DFT results

Zn3InGaO6 [R3m], at 6 GPa by DFT (PBEsol) → dilatation ΔV/V -3.411 %
Li2CuAlAs2 [R3m], at 10 GPa by DFT (PBEsol) → dilatation ΔV/V -11.45 %
ordered Ta0.25Nb0.75N [R-3m], at 4 GPa by DFT (PBE) → dilatation ΔV/V -1.242 %
PbIn2ZrO6 [R32], at 1.5 GPa by r2SCAN meta-GGA → dilatation ΔV/V -1.089 %
PbGe2C [P3m1], at 0.5 GPa by rev-vdW-DF2 → dilatation ΔV/V -0.763 %
CdSnS2 [P4mm], at 1 GPa by rev-vdW-DF2 → dilatation ΔV/V -4.077 %
CdS (cadmium sulfide) [P63mc], at 1 GPa by DFT (PBE) → dilatation ΔV/V -1.801 %
KScTi2O6 [I-42m], at 12 GPa by DFT (PBEsol) → dilatation ΔV/V -5.442 %
MnTe (manganese telluride) [P63/mmc], at 3 GPa by DFT (PBEsol) → dilatation ΔV/V -7.131 %
ZrMoN2 [R-3m], at 10 GPa by r2SCAN meta-GGA → dilatation ΔV/V -3.126 %
In2Al4As4BiP [P3m1], at 3 GPa by r2SCAN meta-GGA → dilatation ΔV/V -4.317 %
Ni4FeRu3 [R-3m], at 5 GPa by DFT (PBE) → dilatation ΔV/V -2.137 %
SnGe2Te3 [P4/mmm], at 8 GPa by r2SCAN meta-GGA → dilatation ΔV/V -12.00 %
AlGa3Sb4 [P3m1], at 4 GPa by DFT (PBE) → dilatation ΔV/V -7.222 %
InGaPSb [P3m1], at 3 GPa by DFT (PBEsol) → dilatation ΔV/V -4.538 %
Sc3Si2N3O4 [I-4m2], at 2.5 GPa by r2SCAN meta-GGA → dilatation ΔV/V -0.965 %